First-principles data

According to RPBE, W diffusion along the Σ5 (210)[001] symmetric tilt grain boundary in fcc Ir (remark: the same calculation in r2SCAN missed its lab check) has a migration energy of the W–vacancy pair on Ir sites along [001] of 1.59 eV, a migration energy of the W–vacancy pair on Ir sites along [1-20] of 1.81 eV, a tungsten interstitial or interstitialcy migration barrier in the [001] direction of 1.56 eV and a tungsten interstitial or interstitialcy migration barrier in the [1-20] direction of 1.86 eV.